| formula | symmetry | system | method | remark | result |
|---|---|---|---|---|---|
| Si(100)-(2×1):F with one F per dimer Si atom | - | one impact of a neutral 5 eV Cl atom, incident along the normal, on a line that passes 1.31 Å from Si 2.5 Å below the top and 0.63 Å from Si 3.9 Å below the top, slab at 0 K, at the moment of the greatest force on the projectile | r²SCAN molecular dynamics | one trajectory, not a mean | instantaneous force on the projectile 5.7 eV/Å; distance between the projectile and the nearest Si atom 2.11 Å; instantaneous penetration depth of the projectile from the topmost host atom (negative above it) 0.82 Å |
| the reaction Mo(PF2)2(PF3)* → Mo(PF2)2* + PF3* on Mo(110) | - | - | r²SCAN+rVV10//rev-vdW-DF2 | the same calculation in rev-vdW-DF2 missed its lab check; a ligand is bound by another atom than usual; the saddle is mainly another motion than the bond's breaking; a reactant or product has no intact minimum; further bonds break past the saddle | barrier height from the adsorbed reactant to the transition state 0.09 eV |
| S-site Pd in free-standing 2H-WS2 single layer | - | - | HSE06 hybrid DFT | a hybrid suits the metal reservoir poorly; not checked against measurements | formation energy when neutral (from fcc Pd and α-S) 2.47 eV |
| amorphous indium gallium zinc oxide with an atomic ratio of In:Ga:Zn = 3:1:1 | - | O atom (neighbours Ga at 1.90 Å (which has 4 O), In at 2.27 Å (6 O), In at 2.37 Å (4 O), In at 2.40 Å (5 O); 3.03 Å from the defect) at an O vacancy (charge +1; the missing O was bonded to 3 In and 1 Ga; nearest metals In at 1.9 Å, Ga at 2.0 Å, In at 2.7 Å, In at 2.7 Å and In at 3.6 Å) | HSE06 on r²SCAN geometries | not checked against measurements; a learned potential made the glass; this form is never the stable one in HSE06 | isotropic ¹⁷O hyperfine constant a_iso -57.1 MHz; principal ¹⁷O HFCC (smallest in magnitude) -45.6 MHz; ¹⁷O hyperfine principal value (intermediate in magnitude) -45.8 MHz; ¹⁷O hyperfine principal value (largest in magnitude) -79.8 MHz |
| niobium phosphide | #109 | suspended (100)-oriented film, 0.67 nm in thickness,, 4 ML, T = 300 K, I ∥ [010] | r2SCAN meta-GGA | not checked against measurements | Sharvin conductance per width GSh/W at a Fermi-level offset of -0.2 eV 3.38 G₀/nm; Sharvin conductance per width GSh/W at a Fermi-level offset of -0.1 eV 3.18 G₀/nm; Sharvin conductance per width GSh/W at a Fermi-level offset of +0.1 eV 4.43 G₀/nm; Sharvin conductance per width GSh/W at a Fermi-level offset of +0.2 eV 3.30 G₀/nm |
| free-standing Hf0.5Zr0.5O2 slab (parent phase: polar orthorhombic Pca21, orientation: (101), cation layers: 6) | - | polar axis along c, alternating Hf and Zr planes, clean surfaces | r²SCAN+rVV10 | not checked against measurements | cation-plane spacing d(1–2), numbered inwards from the face at the positive end of the polarisation 1.721 Å; cation-plane spacing d(2–3), numbered inwards from the face at the positive end of the polarisation 1.907 Å; cation-plane spacing d(3–4), numbered inwards from the face at the positive end of the polarisation 1.984 Å; cation-plane spacing d(4–5), numbered inwards from the face at the positive end of the polarisation 1.921 Å; cation-plane spacing d(5–6), numbered inwards from the face at the positive end of the polarisation 1.623 Å |
| α-cristobalite SiO2(101) with 4.9 Si-H per nm² | - | etch step (*O)3SiH + HF(g) + NH3(g) → (*O)3SiF + H2(g) + NH3(g) (HF replacing H, with NH3 as the proton's relay), 1.63 nm² slab model | r²SCAN+rVV10 | this method missed its lab check on barriers; a higher saddle may lie on the way; the saddle covers only a later part of the step | activation energy Ea with respect to the adsorbed reactant state 0.59 eV; E(TS) − E(separated reactants) -0.39 eV |
| SiO2 on polar 4H-SiC surfaces | - | Si atom (bonded to 1 H at 1.50 Å and 4 O at 1.69 to 1.74 Å; bonded to the added H; 5.1 Å into the amorphous SiO2 from the interface at the C face (000-1) of 4H-SiC) at interstitial H (charge -1; 4.7 Å into the amorphous SiO2 from the interface at the C face (000-1) of 4H-SiC) in a stack | r²SCAN ΔSCF on HSE06 geometries | atoms' shifts narrowly missed their lab check; one small model of the interface; the frozen core made Si's shifts 12% too large in test molecules | Si 2p binding energy shift with respect to the same atom without the defect -2.31 eV |
| bare W(110) | - | tetrakis(dimethylamido)hafnium adsorbed on a full inhibitor layer of 2,2,6,6-tetramethyl-3,5-heptanedione (enol) (bound by Hthd → C11H19O2* + ½ H2; 1.3 per nm²), 1.48 nm² cell | optB88-vdW//r²SCAN+rVV10 | not checked against measurements | adsorption energy for molecular (undissociated) adsorption, negative if favourable -1.08 eV |
| cobalt monosilicide | #198 | freestanding NW (wire axis ∥ [110], D = 0.55 nm), 14-atom Co7Si7 repeat unit | PBEsol on rescaled r²SCAN geometries | partly reconstructed from the ideal cut | DOS at EF 1.04 states/(eV atom) |
| wurtzite AlN with In on 12.5% of the cation sites and Gd on 12.5% of the cation sites | - | stress-free, one quasi-random Al36In6Gd6N48 cell | r²SCAN+rVV10 | - | volume per cation 23.57 Å3; c-to-a ratio 1.591; u_avg (wurtzite internal parameter) 0.3837 |
| adsorbed cyclo-CCCH(O)CHCH on the (10-11) surface of ruthenium | - | - | RPBE//rev-vdW-DF2 | the same calculation in rev-vdW-DF2 missed its lab check | formation energy relative to H2O(g), CH4(g) and H2(g) 7.55 eV |